{"compound": "SrN₆", "space_group": "P2₁/m", "system": "uniaxial [100] strain of +1.5%", "method": "r²SCAN", "computed smallest direct gap [eV]": 4.302}
{"compound": "PdCo₂Fe₄Mn", "space_group": "P4₂/mmc", "method": "MACE-MPA-0 (machine-learned potential)", "volume [Å³ per atom]": 12.4}